DFT results

Calculations on a free-standing (100) film of 2 cation layers cut from body-centred tetragonal (P42/mnm) GaN (indexed with a = 5.5 Å, b = 5.5 Å, c = 3.2 Å, no adsorbates) with r²SCAN+rVV10 (remark: not checked against measurements) yield a tensile (+) or compressive (−) surface stress along the cell's 3.19 Å axis of -2.00 N/m, a surface stress f⊥ (perpendicular to the 3.19 Å cell edge, positive for tension) of -2.22 N/m and an absolute value of the shear surface stress τxy with x parallel to the 3.19 Å lattice vector of 0.00 N/m.